{"formula": "C_Se adjacent to V_Se in the same Se plane, free-standing 2H-MoSe2 single layer", "xc": "rev-vdW-DF2", "ground-state charge for electron chemical potential at midgap [e]": 0.00}